Formula; Space group; Case; Method; Result
Hf6MnRu5; No. 71; interstitial O atom; DFT (r2SCAN); "binding energy of one added O atom 3.33 eV; volume that one added O atom takes up 5.6 Å³; change of the cell's net moment with one O atom added 0.00 μB"
SrCaYBiO6; No. 2; -; DFT (r2SCAN); volume 14.3 Å³ per atom
Zn2SnSiN4; No. 31; -; r²SCAN+rVV10; net magnetic moment 0.00 μB per atom
BiSeO4; P-1; -; HSE06+D3; "calculated least direct gap 4.33 eV; calculated band gap with spin-orbit coupling 3.66 eV; density 6.53 g/cm³; energy above competing phases 145 meV/atom"
GdAg8Hg16B7Se32; No. 81; -; r²SCAN+rVV10; volume 24.3 Å³ per atom
La4CuSb4; No. 137; -; DFT (r2SCAN); "density 6.42 g/cm³; energy above competing phases 38 meV/atom; cohesive energy 4.63 eV/atom; states at Fermi level 0.29 per eV per atom"
Hg10TiGe4Te20; No. 82; -; r²SCAN+rVV10; bulk modulus 32 GPa
Zn2SiS4; I-4; -; DD-RSH-CAM with spin-orbit coupling; calculated excess of the least direct gap over the band gap by DD-RSH-CAM 0.13 eV
LaBe2PN4; No. 152; -; DFT (r2SCAN); "shear modulus 110 GPa; Young's modulus 276 GPa"
Sc5Pd4Pt5ZnSn4; No. 82; -; DFT (r2SCAN); volume 17.8 Å³ per atom
Sc2CoNi2Si; No. 63; -; RPBE; adsorption energy of N by RPBE -1.07 eV
Mg3Be8SnTe12; No. 1; -; HSEsol; "calculated band gap with spin-orbit coupling 1.24 eV; density 4.88 g/cm³; energy above competing phases 88 meV/atom"